DFT results

crystal & space group & system & method & density of electronic states g(E) within roughly 0.4 eV on either side of the Fermi level [states/eV per atom] \\
\hline
As1 C2 In1 V4 & No. 187 & vanadium-site Ti (Ti$_{\mathrm{V}}$) (site 2 of 2), 1 in 16 & PBEsol & 0.597 \\